Calculated properties

hybrid DFT (HSE06) run on CaCr2F12 (space group R-3) finished: calculated least direct gap = 2.76 eV
DFT (r2SCAN) run on tetragonal BeRe2O8 (beryllium rhenium oxide) (space group P-4m2, tetragonal), no spin finished: formation energy = -1.87 eV/atom
DFT (r2SCAN) run on orthorhombic ScTaO4 (scandium tantalum oxide) (space group Cmc21, orthorhombic) finished: magnetic moment = 0.00 μB/atom
DFT (r2SCAN) run on NaNi3O6 (space group C2/m) finished: volume = 11.5 Å³/atom